DFT results

Sc$_3$Ru$_3$GeSi$_2$ (P$\bar{6}$2m) by DFT (r2SCAN) => Ru–Ge nearest-neighbor distance 2.47 Å, Ru–Si nearest-neighbor distance 2.60 Å, Sc–Si nearest-neighbor distance 2.71 Å
Ba12P6N (R-3) by r2SCAN+rVV10 => Ba–N nearest-neighbor distance 2.82 Å, Ba–P nearest-neighbor distance 3.14 Å